Simulation summary

trigonal YOF, C_i by DFT-r2SCAN (remark: this charge state isn't settled) → shortest C–Y bond length, q = -4 2.18 Å